crystal  symmetry  system  theory  result
CuSnBi  P63mc  at 2 GPa  r²SCAN  theoretical band gap Eg 0.00 eV
Sc₆In₃PN₂  C2/m  -  HISS  theoretical band gap Eg 0.00 eV
ordered Sc₀.₂₅In₀.₇₅N  P-43m  -  LDA (VWN)  theoretical band gap Eg 1.12 eV
FrBrCl  C2/m  -  HSE  theoretical minimum direct band gap 3.362 eV
BaPbHf₂O₆  Imm2  -  GGA-PBEsol  theoretical band gap Eg 3.58 eV
Ta₂CrRh₉  P-3m1  -  optB88-vdW  DOS near EF (about ±0.4 eV) 0.865 states/eV per atom; spin polarization near the Fermi level 24.78 %; largest on-site spin moment 2.074 μ_B
HgSbP  Cm  -1.6% uniaxial strain along [010]  r²SCAN  DOS near EF (about ±0.2 eV) 0.049 states/eV per atom
Sr₂AuBiO₆  C2/m  -  AM05  theoretical minimum direct band gap 1.562 eV